DFT results

Calculations on fluorine on the oxygen site paired with a vacancy on the lanthanum sublattice in hexagonal La2O3 (charge -3, spin 1/2, on the O site with 4 La at a mean 2.39 Å, about Cs symmetry, nucleus: La with 7 O at 2.31 to 2.72 Å, 3.96 Å from the atom with the most spin, mean of 2 alike) with DD-PBE0 on HSE06 geometries yield a ∫(ρ↑ − ρ↓) dV over the atom's Voronoi cell of 0.005 electrons. With r2SCAN, we obtain for In on Si's site at the Si core of the basal 90° Shockley partial in SiC (P63mc) (4H polytype, Burgers vector 1/3⟨1-100⟩, line along ⟨11-20⟩, glide plane (0001), core structure: glide set, with the double-period reconstruction, one defect per 12.3 Å of line) a d_min(In–X) in bulk, X = any neighboring atom, charge state -1 of 2.12 Å and a net charge on the indium atom from Löwdin population analysis, for the bulk defect with total charge -1 of 0.66 e.